Simulation summary

Q: What does MACE-MPA-0 (machine-learned potential) give for Pt3Ni5 in I-4m2, #119 (remark: without LO-TO splitting)?
A: The highest zone-center phonon frequency is 231 cm-1.

Task: estimate the PET-MAD-S 1.6 (machine-learned potential) result for Pb6SSe2Te3 in C2/m, #12 (remark: without LO-TO splitting).
Answer: highest zone-center phonon frequency 163 cm-1

Task: estimate the SevenNet-0 (machine-learned potential) result for HgBiP in R3m, #160 (remark: doubtful: it relaxed to a cell whose proportions differ from the given one's by over 8%; without LO-TO splitting).
Answer: highest zone-center phonon frequency 276 cm-1

Q: What does PET-OMAD-S (machine-learned potential) give for Pd3Au2Ga2 in C2/m, #12 (remark: without LO-TO splitting)?
A: The highest zone-center phonon frequency is 217 cm-1.

Task: estimate the PET-OMAD-S+D3(BJ) (machine-learned potential) result for WMo2S2Se4 in Cm (remark: without LO-TO splitting).
Answer: highest zone-center phonon frequency 416 cm-1

Task: estimate the GGA-PBEsol result for FrKLuAgCl6 in F-43m, #216 (remark: without LO-TO splitting).
Answer: highest zone-center phonon frequency 301 cm-1

Q: What does PET-OMAD-S (machine-learned potential) give for Ca3MgZn3 in Imm2, #44 (remark: without LO-TO splitting)?
A: The highest zone-center phonon frequency is 244 cm-1.

Task: estimate the GGA-PBEsol result for Tl2Al2Se3S in Pm, #6 (remark: without LO-TO splitting).
Answer: highest zone-center phonon frequency 467 cm-1

Q: What does SevenNet-l3i5 (machine-learned potential) give for Cu2HgSiO4 in Pmn2_1, #31 (remark: without LO-TO splitting)?
A: The highest zone-center phonon frequency is 886 cm-1.

Task: estimate the r²SCAN result for MnCu3Te2Se2 in Cmm2 (remark: without LO-TO splitting).
Answer: highest zone-center phonon frequency 263 cm-1

Q: What does GGA-PBEsol give for AuCuZn4 in C2/m, #12 (remark: without LO-TO splitting)?
A: The highest zone-center phonon frequency is 198 cm-1.

Q: What does PET-OMat-S (machine-learned potential) give for Be3Hg5S7Se in P3m1, #156 (remark: without LO-TO splitting)?
A: The highest zone-center phonon frequency is 624 cm-1.

Q: What does SevenNet-0 (machine-learned potential) give for Ti2CrRuN4 in P3m1, #156 (remark: without LO-TO splitting)?
A: The highest zone-center phonon frequency is 637 cm-1.

Q: What does MACE-MPA-0 (machine-learned potential) give for ordered Rb0.5K2.5As in P3m1, #156 (remark: without LO-TO splitting)?
A: The highest zone-center phonon frequency is 136 cm-1.

Q: What does SevenNet-l3i5 (machine-learned potential) give for HfZrGe2O8 in P-42m, #111 (remark: without LO-TO splitting)?
A: The highest zone-center phonon frequency is 812 cm-1.

Task: estimate the GFN1-xTB (tight binding) result for ZrTi2SnS8 in C2/m, #12 (remark: without LO-TO splitting).
Answer: highest zone-center phonon frequency 369 cm-1